Computed values

With RPBE//r2SCAN+rVV10, we obtain for the reaction H* + H* → H2(g) (recombinative desorption; both atoms leave one Si atom) with both atoms from the first of two neighbouring top atoms that aren't dimerised (SiH-H and SiH-H) on Si(001)-(2×1)-H surface (2.36 nm² slab cell) (remark: r2SCAN+rVV10 missed its lab check on barriers) an Ea of 1.89 eV and a backward barrier from the adsorbed products of 0.13 eV.